| Crystal | Symmetry | System | Method | Remark | Result |
|---|---|---|---|---|---|
| the gas-phase dissociation InF3(NHMe2) → InF2(NHMe2) + F | - | - | CCSD(T)//ωB97X-D3(BJ) | not checked against measurements | bond dissociation energy at 0 K 4.92 eV |
| amorphous In-Zn oxide (In:Zn = 1:2) | - | Zn atom (neighbours O at 1.85, 1.89 and 1.98 Å; nearest metal Zn at 2.91 Å; 2.8 Å from the defect) at interstitial H (charge +1; as a hydroxyl; nearest metals Zn at 2.3 Å, In at 2.7 Å, Zn at 2.8 Å, In at 2.9 Å and Zn at 3.0 Å) | LAK ΔSCF on r2SCAN geometries | not checked against measurements; a learned potential made the glass; includes a lasting rearrangement of the glass; without the cell's charged background, about 0.2 eV higher per unit of positive charge | EB(Zn 2p) − ⟨EB(Zn 2p, defect-free film)⟩ 0.52 eV |
| GaN:Bi (P6₃mc) with [Bi] = 6.1×10²⁰ cm⁻³ (1.39% of N sites) | - | non-SOC calculation, ordered array of neutral impurities, host at its undoped r2SCAN lattice constants | LAK on r2SCAN geometries | not checked against measurements | dopant-induced VB edge shift (host-core reference) -0.090 eV; unfolded weight at the valence band edge Ev 87 %; atom-projected weight of Bi at the valence band edge EV 0.8 %; CBM shift upon doping, with host-core alignment 0.009 eV; spectral weight retained by the conduction band edge 96 %; Bi contribution to the conduction band minimum 0.5 % |
| Ta2C | P-3m1 | dissolved Pt, rich limits set by the pure elements or spontaneous vacancies, ignoring other compounds | optB86b-vdW on r2SCAN geometries | not checked against measurements; this route is in doubt | equilibrium interstitial diffusion activation energy Q in the Ta-rich limit, measured from its lowest-energy site 6.37 eV; equilibrium interstitial diffusion activation energy Q in the C-rich limit, measured from its lowest-energy site 7.37 eV |